DFT results

* Hf2CrMn3 (R-3m), +1.5% uniaxial strain along [1-100]: r2SCAN (remark: doubtful) lowest zone-center optical phonon frequency (negative if imaginary) 133.6 cm-1
* Sr2RhGaN (P4/mmm): SevenNet-l3i5 (machine-learned potential) lowest zone-center optical phonon frequency (negative if imaginary) 46.94 cm-1
* NiAuIn (Imma), +1% strain applied along the [010] axis: r2SCAN lowest zone-center optical phonon frequency (negative if imaginary) 20.32 cm-1
* Ti3Mn2Fe (P4/mmm), -1.5% biaxial strain in the (001) plane: r2SCAN (remark: doubtful) lowest zone-center optical phonon frequency (negative if imaginary) 62.94 cm-1
* Pb6CdSTe6 (R3m), +1.5% biaxial strain in the (0001) plane, other dimensions held: r2SCAN lowest zone-center optical phonon frequency (negative if imaginary) -34.61 cm-1
* BaMn2Sn2 (I4/mmm), +2.25% [100]/[001] shear strain: MACE-MPA-0 (machine-learned potential) lowest zone-center optical phonon frequency (negative if imaginary) 30.74 cm-1
* Fe2O5 (C2/m): PET-OMat-S (machine-learned potential) (remark: not the ground state) lowest zone-center optical phonon frequency (negative if imaginary) 143.2 cm-1
* NbAgRu (P6_3/mmc), fixed NbCuAg cell: MACE-MPA-0 (machine-learned potential) lowest zone-center optical phonon frequency (negative if imaginary) -54.61 cm-1
* Zr2CSb (P6_3/mmc): r2SCAN lowest zone-center optical phonon frequency (negative if imaginary) 79.46 cm-1
* CdZn3Se3Te (P3m1), +0.75% strain applied along the [11-20] axis: Stillinger-Weber (force field) lowest zone-center optical phonon frequency (negative if imaginary) 44.37 cm-1
* AgCu2I4 (P-42m), (001) in-plane biaxial strain of +2.4%: GFN1-xTB (tight binding) lowest zone-center optical phonon frequency (negative if imaginary) 44.25 cm-1
* ZrTaAlC (P63mc): PET-MAD-S 1.6 (machine-learned potential) lowest zone-center optical phonon frequency (negative if imaginary) 65.56 cm-1
* YFe2P2 (I4/mmm), fixed YRu2P2 cell: PBEsol lowest zone-center optical phonon frequency (negative if imaginary) 115.8 cm-1
* BaPt2As (I-42d), -3% strain applied along the [110] axis: r2SCAN lowest zone-center optical phonon frequency (negative if imaginary) 13.93 cm-1
* MgZr3N (Pmmm), -3.6% biaxial strain in the (100) plane: r2SCAN lowest zone-center optical phonon frequency (negative if imaginary) 145.9 cm-1
* TaNbBi2O10 (Amm2): PBEsol lowest zone-center optical phonon frequency (negative if imaginary) 20.31 cm-1, one-third of the trace of the high-frequency dielectric tensor 4.888, orientationally averaged refractive index in the long-wavelength limit 2.211